NaScF4 (P-6), +2% biaxial strain in the (11-20) plane by r²SCAN (remark: doubtful) → hole mass (harmonic mean over directions) 6.443 m_e
Cd5ZnS5Se (P31m) by PBEsol+D3(BJ) → hole mass (harmonic mean over directions) 0.305 m_e
Zn2InAl3O8 (Cm), +2% uniaxial strain parallel to [100] by PBEsol+D3(BJ) (remark: doubtful) → hole mass (harmonic mean over directions) 2.132 m_e
In2ClI (Amm2), +1.2% biaxial strain in the (001) plane by GLLB-SC → hole mass (harmonic mean over directions) 0.344 m_e
GeC2O6 (C222) by GGA-PBE (remark: doubtful) → hole mass (harmonic mean over directions) 2.197 m_e
W2S3Se, 2D slab by GGA-PBEsol → hole mass (harmonic mean over directions) 0.426 m_e
SnSe, 2D slab, -2% equibiaxial in-plane strain by PW91 → hole mass (harmonic mean over directions) 0.097 m_e, energy relative to the unstrained cell 7.366 meV/atom, mean in-plane stress, positive in tension -1.212 N/m
CdSc2Te4 (I-4), -3% uniaxial strain parallel to [001] by r²SCAN → hole mass (harmonic mean over directions) 1.996 m_e, energy relative to the unstrained cell 1.343 meV/atom, uniaxial stress, positive in tension -0.343 GPa
Bi2OSBr2 (P-4m2) by r2SCAN+D4 (remark: doubtful) → hole mass (harmonic mean over directions) 0.755 m_e
Cs4BiTaCl12 (R-3m), -1% biaxial strain in the (0001) plane by r2SCAN+D3(BJ)-ATM → hole mass (harmonic mean over directions) 2.546 m_e, energy relative to the unstrained cell 0.491 meV/atom, mean in-plane stress, positive in tension -0.251 GPa
SrGa2O4 (Cc) by GGA-PBEsol → hole mass (harmonic mean over directions) 1.353 m_e
K2LiVS4 (Fddd), (001) biaxial strain, ε = +2% by PBEsol+U → hole mass (harmonic mean over directions) 1.832 m_e
In2SeS (P-6m2) by PBE+D3 → hole mass (harmonic mean over directions) 0.132 m_e
K2Li8NbSbO10 (P1) by GGA-PBEsol (remark: doubtful) → hole mass (harmonic mean over directions) 2.485 m_e
TaNbO5 (Pmm2), -1% uniaxial strain along [001] by GGA-PBE → hole mass (harmonic mean over directions) 2.056 m_e, energy relative to the unstrained cell 1.278 meV/atom, uniaxial stress, positive in tension -2.667 GPa
Zn3InGaO6 (R3m), uniaxial [0001] strain of +3%, laterally clamped by GGA-PBE (remark: doubtful: the differences between the cells may be largely numerical noise or rounding) → hole mass (harmonic mean over directions) 0.849 m_e